non-crystalline Si-Al-Sr-O (cation ratio Si:Al:Sr = 85:9:6) by r2SCAN+rVV10 (remark: a learned potential made the glass) => average Al Born effective charge Z* 2.66 e, average O Born effective charge Z* -1.63 e, average Si Born effective charge Z* 3.18 e, average Sr Born effective charge Z* 2.40 e
non-crystalline Sb-S-Ge-Te (23 at.% S, 18 at.% Ge and 17 at.% Te, balance Sb) by r2SCAN+rVV10 (remark: a learned potential made the glass) => density (d) 5.211 g cm⁻³, Young's modulus 27.947 GPa, average number of nearest neighbors per atom 2.893, average distance between bonded atoms 2.679 Å, energy of formation ΔEf -0.021 eV atom⁻¹